4H-SiC [P63mc], B on C's site next to B on Si's site, 4H polytype, charge -1, Cs symmetry, local vibrational mode: the only one, mainly a stretch of C-B, in a phonon gap; r2SCAN (remark: its lab check passed, but had no case like this); ¹²C→¹³C isotope shift of the harmonic frequency for one C atom 1.70 Å from the defect's B -14.6 cm-1
GaP, magnesium–oxygen defect pair (MgGa–OP), charge 0, C3v symmetry, local vibrational mode: the highest of 2, shared by the defect's Mg and O; r2SCAN (remark: the cell may be too small; may lie within the host's longitudinal optical band); Δω_harm (²⁴Mg → ²⁶Mg at the defect Mg) -2.5 cm-1
ZnO, aluminum atom occupying a zinc lattice site (AlZn), charge +1, C3v symmetry, local vibrational mode: the 2nd highest of 5, mainly a stretch of O-Al; r2SCAN (remark: its lab check passed, but had no case like this); harmonic isotopic shift on replacing ¹⁶O with ¹⁸O at a site 1.79 Å from the defect's Al -9.8 cm-1
2H-WSe2, rhenium–hydrogen defect pair (Re_{W}–H_{i}), 2H polytype, at the measured lattice, charge 0, C2v symmetry, local vibrational mode: the 3rd highest of 3, a bend or wag of H across its bonds to W and W; r2SCAN; H→D isotope shift of the defect's harmonic vibrational frequency -252.9 cm-1; ν(H)/ν(D) (harmonic, H → D at the defect) 1.409
HfO2 [Pca21], C on O's site next to C on O's site, charge -1, at a 4-fold site of O, C1 symmetry, local vibrational mode: the highest of 2, mainly a stretch of C-C; r2SCAN (remark: its lab check passed, but had no case like this); ¹²C→¹³C isotope shift of the harmonic frequency with both defect C atoms substituted -41.2 cm-1
GaN, boron–vacancy defect pair (BGa–VGa), charge -2, C1 symmetry, local vibrational mode: the 2nd highest of 5 found about its light atoms, in a phonon gap; r2SCAN (remark: its lab check passed, but had no case like this; the defect has a further local mode, which wasn't calculated); isotopic shift Δν in the harmonic approximation (¹⁰B relative to ¹¹B at the B atom of the defect) 2.8 cm-1
α-quartz GeO2 [P3121], Al on Ge's site next to Si on Ge's site, charge -1, C1 symmetry, local vibrational mode: the highest of 11, mainly a stretch of O-Si; r2SCAN (remark: its lab check passed, but had no case like this); harmonic vibrational frequency shift on substituting ³⁰Si for the defect's ²⁸Si -9.8 cm-1; harmonic isotopic shift on replacing ¹⁶O with ¹⁸O at a site 1.59 Å from the defect's Si -36.8 cm-1